Calculated properties

PBE0-D3(BJ)/SMD//B3LYP-D4 predicts that Ge–O bond cleavage in GeH2(GeH3)–OH (germanium cluster model) by HF in aqueous solution (microsolvated by 3 extra waters, 1 mol/L etchant, associative route) (remark: this method missed its lab check; no saddle was found, so a constrained structure stands in for it) has a G(TS2) − G(separated reactants) for the Ge–O bond-breaking step at 25 °C of 19.8 kJ mol⁻¹.

r²SCAN+rVV10//rev-vdW-DF2 gives an adlayer of tmm on Al/Ru-terminated RuAl(110) (1.01 nm² cell, tmm: trimethylenemethane) (remark: not checked against measurements; a forced packing, past saturation; the slab's lower magnetic state isn't used) an E_form per adsorbate (mean, 4.9 nm⁻², reference states CH4(g), H2(g)) of 4.47 eV and an E_form per adsorbate (mean, 5.9 nm⁻², reference states CH4(g), H2(g)) of 5.05 eV.

HSE06 predicts that wurtzite gallium nitride in P6_3mc has a Ga-N bond length (3 nearest N atoms) of 1.94 angstrom, a Ga–N stretching force constant for the 3 nearest N neighbors of 8.1 eV/Å², a separation between gallium and its 4th closest neighboring nitrogen atom of 1.95 angstrom and a bond-stretching force constant k between Ga and its 4th closest N atom of 7.6 eV/Å².

r2SCAN gives a N-for-O substitution adjacent to a La vacancy in A-type lanthanum oxide (charge +2, on the O site with 4 La at 2.37 to 2.45 Å, atom: O with 3 La at 2.28 to 2.32 Å, 2.5 Å from the defect) a ground-state Bader charge of O of -1.32 e and a shift in the QTAIM atomic charge of O from its value in the defect-free crystal of 0.04 e.

RPBE predicts that an adatom of silicon on the Si-terminated (001) facet of the I4/mmm phase of Pt2Si (bulk-terminated, minimum-surface-energy termination) (remark: the same calculation in r2SCAN missed its lab check on pure metals' adatoms; this ideal face wouldn't be stable in equilibrium) has a migration barrier of 0.19 eV and a diffusion activation energy Q = E_f + E_m, stoichiometric crystal at 300 °C of 2.00 eV.

r²SCAN + transition-state theory gives interstitial H in a-InGaZnO4 at a reduced density of 5.53 g/cm³ (168-atom model no. 4) (remark: a learned potential made the glass; the activation energy is too high, to judge by measurements; corrected for the glass's own relaxation) a log10 of the defect diffusion coefficient in cm²/s for charge state +1 at 100 °C of -19.5, a log10 of the defect diffusion coefficient in cm²/s for charge state +1 at 200 °C of -15.7, a log10 of the defect diffusion coefficient in cm²/s for charge state +1 at 300 °C of -13.3 and a log10 of the defect diffusion coefficient in cm²/s for charge state +1 at 400 °C of -11.5.

PBEsol ΔSCF on r²SCAN geometries gives an interstitial Co atom in corundum (alumina) (charge +3, atom: Al with 6 O at 1.81 to 1.97 Å and 1 Co at 2.26 Å, 2.3 Å from the defect) (remark: such values missed their lab check, which had only other elements) an Al 2p XPS chemical shift relative to the defect-free host of 1.26 eV.

r²SCAN+rVV10 predicts that the reaction O-H* + Si(nPr)Cl3 → O-Si(nPr)Cl2* + HCl (first ligand exchange) on OH-terminated α-cristobalite SiO2(101), 4.9 single SiOH/nm² (1.63 nm² surface cell) has a r(Si-O), bond formed, in the product geometry of 1.61 angstrom.

HSE06 gives a Zr-for-Al substitution adjacent to a N vacancy in wurtzite aluminum nitride (lowest-energy configuration for each charge state) (remark: not checked against measurements) a (0/-1) charge transition level above the VBM at -1.5% hydrostatic volume change of 4.231 eV, a (0/-1) charge transition level above the VBM at +1.5% hydrostatic volume change of 4.187 eV, a Fermi level above E_V at which the stable charge state changes between 0 and -1, with -2% biaxial strain in the (001) plane of 4.352 eV, a Fermi level above E_V at which the stable charge state changes between 0 and -1, with +2% biaxial strain in the (001) plane of 4.044 eV, a CTL (0/-1) from the valence band edge at -1% strain, [100] uniaxial loading, most favourable orientation of 4.242 eV and a CTL (0/-1) from the valence band edge at +1% strain, [100] uniaxial loading, most favourable orientation of 4.182 eV.

ωB97M-V//ωB97X-D3(BJ) gives the reaction ScI⁺(g) → Sc(g) + I⁺(g) (remark: not checked against measurements; includes a large, rough spin-orbit shift) a ΔE_diss(0 K) of 6.86 eV.

ωB97M-V//ωB97X-D3(BJ) gives gaseous GeCl3(StBu) (name: (tert-butanethiolato)trichlorogermane) a cation energy change on optimisation from the neutral molecule's geometry of -0.37 eV and an anion energy change on optimisation from the neutral molecule's geometry of -1.27 eV.

ωB97X-D3(BJ) gives gaseous H2S2⁻ (doublet, anion of: disulfane) a ZPE correction of 0.422 eV.